First-principles data

1. ZrSi2O6 (#162): AFQMC on the volume (against r2SCAN) AFQMC volume correction -0.4 %
2. pyrope (Mg3Al2Si3O12): r2SCAN meta-GGA magnetic moment per atom 0.0 Bohr magnetons per atom